Calculated properties

amorphous InGaZnO₄ with a low mass density of 4.75 g cm⁻³, O atom (bonded to 2 In and 1 Zn; 3.13 Å from the defect) at an O vacancy (charge +2; the missing O was bonded to 2 In and 1 Ga; nearest metals In at 1.9 Å, In at 2.5 Å, Ga at 2.7 Å, Ga at 3.4 Å and In at 3.8 Å) by HSE06 on r2SCAN geometries (remark: such values missed their lab check; a learned potential made the glass; the sign means little, as η is near 1) -> quadrupole coupling C_Q of ¹⁷O 5.03 MHz
perovskite SrSnO3, stress-free, space group Pnma, pseudocubic axes a ≤ b ≤ c, single domain at 0 K and fixed strain by r2SCAN+rVV10 with PBEsol's Born charges and ε∞ -> static permittivity along a 16.3, static permittivity along b 15.9, static permittivity along c 15.9